| Crystal | Symmetry | Case | Theory | Result |
|---|---|---|---|---|
| HfSe3 | P21/m | +1.5% uniaxial strain along [010] | optB88-vdW | total energy per atom referenced to zero strain 2.071 meV atom⁻¹; stress along the uniaxial loading direction (positive for tension) 1.819 GPa |
| SnSi₅ (tin silicide) | P3m1 | (0001) plane strained biaxially by +3% | GFN1-xTB (tight binding) | cell volume per atom 24.5 Å^3/atom |
| Ru2PtAl3 | Cmmm | at 4.5 GPa | DFT (r2SCAN) | cell volume per atom 13.2 Å^3/atom |
| BAl₃P₃As | Pmm2 | - | DFT (LDA) | average electron effective mass 0.39 m₀ |